When La2Pt5Si2 [P4/mmm] is calculated with PET-OMat-S (machine-learned potential) (remark: without LO-TO splitting), the maximum zone-center phonon frequency (no LO-TO splitting) is 331 cm-1.
When Ga1 V2 [Cmcm] is calculated with PET-MAD-S 1.6 (machine-learned potential) (remark: without LO-TO splitting), the maximum zone-center phonon frequency (no LO-TO splitting) is 315 cm-1.
When Hf2 Ni4 P4 Zr1 [I-42m] is calculated with DFT-PBEsol (remark: without LO-TO splitting), the maximum zone-center phonon frequency (no LO-TO splitting) is 409 cm-1.
We ran EAM (force field) on Ag6 Co1 Cu5 [Immm] (remark: without LO-TO splitting) and found that its maximum zone-center phonon frequency (no LO-TO splitting) is 213 cm-1.